RuOF₃ (Cc, #9) by DFT-r2SCAN => largest altermagnetic splitting 0.20 eV, mean altermagnetic splitting 0.047 eV, lead of the best altermagnetic order over the best other 5.2 meV per magnetic atom
NaFeO2 (Pna21) by DFT-r2SCAN => largest altermagnetic splitting 0.16 eV, mean altermagnetic splitting 0.022 eV, lead of the best altermagnetic order over the best other 88.3 meV per magnetic atom
Rh2O3(II)-type diiron trioxide by r2SCAN+U => largest altermagnetic splitting 0.27 eV, mean altermagnetic splitting 0.043 eV, lead of the best altermagnetic order over the best other 44.3 meV per magnetic atom
CaMnO3 (Imma) by r2SCAN+U => largest altermagnetic splitting 0.30 eV, lead of the best altermagnetic order over the best other 1.4 meV per magnetic atom
LiMnP (P4₂22, #93) by r2SCAN+rVV10 => largest altermagnetic splitting 0.30 eV, mean altermagnetic splitting 0.052 eV, lead of the best altermagnetic order over the best other 36.0 meV per magnetic atom
V₂PO₄N (Cc, #9) by r2SCAN+rVV10 => largest altermagnetic splitting 0.21 eV, mean altermagnetic splitting 0.036 eV, lead of the best altermagnetic order over the best other 0.6 meV per magnetic atom
TlCuCoS₂ (Cc, #9) by DFT-r2SCAN => largest altermagnetic splitting 0.36 eV, mean altermagnetic splitting 0.077 eV, lead of the best altermagnetic order over the best other 34.6 meV per magnetic atom
ScWO₄ (Pnc2, #30) by r2SCAN+U => largest altermagnetic splitting 0.23 eV, mean altermagnetic splitting 0.080 eV, lead of the best altermagnetic order over the best other -0.2 meV per magnetic atom
orthorhombic YFeO3 (Pnma) by DFT-r2SCAN => largest altermagnetic splitting 0.08 eV, mean altermagnetic splitting 0.017 eV, lead of the best altermagnetic order over the best other 35.8 meV per magnetic atom
RbMn2NTe (I4mm) by DFT-r2SCAN => largest altermagnetic splitting 0.91 eV, mean altermagnetic splitting 0.217 eV, lead of the best altermagnetic order over the best other 2.2 meV per magnetic atom
CuNiO(SO₄) (C2/c, #15) by r2SCAN+U => largest altermagnetic splitting 0.42 eV, mean altermagnetic splitting 0.078 eV, lead of the best altermagnetic order over the best other 4.2 meV per magnetic atom
FeGaO₂F₂ (I4₁md, #109) by r2SCAN+U => largest altermagnetic splitting 0.40 eV, mean altermagnetic splitting 0.093 eV, lead of the best altermagnetic order over the best other 81.1 meV per magnetic atom